Task: estimate the r2SCAN+rVV10 result for HgGeSe(10-1) surface in P21/m.
Answer: work function φ 4.4 eV

Experiment gives GaP (F-43m) a bulk modulus of 88.8 GPa (single crystal, 300 K, from single-crystal elastic constants).
Task: estimate the r2SCAN result for rock-salt GaP in Fm-3m.
Answer: K_0 99 GPa